| Compound | Symmetry | Theory | G [GPa] | E [GPa] |
|---|---|---|---|---|
| Pd3Ge4 | R-3m | PBEsol | 30 | 82 |
| BP2Rb3 | #15 | r2SCAN | 8 | 22 |
| ClInS | #59 | r²SCAN+rVV10 | 21 | 52 |
| Nd3Ag4Sn4 | Immm | r2SCAN | 43 | 109 |